We ran HSE06 on orthorhombic LiAg$_{2}$VO$_{4}$ (Pmn2$_{1}$, orthorhombic) and found that its theoretical band gap is 3.0 eV.
When LaO(OH) (P21) is calculated with r2SCAN+D4, the volume is 13 Å³ per atom.
We ran r2SCAN linear response on tetragonal KFeF$_{5}$ (P4/mmm, tetragonal) and found that its magnon bandwidth by linear response is 52 meV, its Curie-Weiss temperature by linear response is -312 K and its magnon speed by linear response is 30.8 km/s.
When YCuOS (P4/nmm) is calculated with r2SCANh, the energy of formation is -2.3 eV per atom.